We ran r2SCAN on the oxygen-vacancy–fluorine complex near the interface of m-HfO2(001) grown on a-SiO2 (0.6 Å from interface 1 on the amorphous SiO2 side) (remark: one site in one model; not checked against measurements) and found that its passivation reaction energy (negative if exothermic) exchanging atoms with F2 molecules (Fermi level at mid-gap of monoclinic HfO2) is -4.33 eV and its passivation reaction energy (negative if exothermic) from HF, releasing 1/2 H2 (Fermi level at mid-gap of monoclinic HfO2) is -1.51 eV.

We ran r2SCAN on strontium-doped Hf0.5Zr0.5O2 in the polar Pca2_1 phase, Sr on 3.12% of cation sites with compensating V_O on 1.56% of O sites (on a (111) polar-phase template at +2% epitaxial strain, in its own energetically favored orientation, one Zr16Hf15SrO63 quasirandom configuration) (remark: not checked against measurements) and found that its relative energy with respect to the ferroelectric Pca2_1 film is 0.0 meV per formula unit.

We ran harmonic transition-state theory on r2SCAN+rVV10//rev-vdW-DF2 on the reaction SiH3N(CH3)2* → SiH2N(CH3)2* + H* on Co/Si-terminated CoSi(100) precovered with 3.4 CH2CHCH2 per nm² (1.17 nm² cell) (remark: the same calculation in rev-vdW-DF2 missed its lab check on clean surfaces' barriers; the barrier may be too high, as the path starts above the reactants' lowest state; the layer rearranges into a higher form than its reference, and a lower one may exist; the slab's lower magnetic state isn't used; may be too fast, as any rise to the separated fragments isn't counted) and found that its log₁₀ of the reaction probability per gas-surface collision at 300 °C, without blocking by the layer is -0.2.

When the etch step F2(g) → F (on a further H) + F (on a further Si), with the surface's Si-H parted, which frees HF (the first reaction of F2 near the Si-H end group's bond of (*Si)(*SiH)2SiH) on Si(110), with one H on each top Si atom (1.25 nm² cell) is calculated with r2SCAN+rVV10 (remark: its k-points omit Γ, so the gap may be too wide), the slab HOMO energy vs. vacuum before the reaction step is -5.31 eV and the slab conduction band minimum (CBM) including surface states, relative to vacuum, before reaction is -3.23 eV.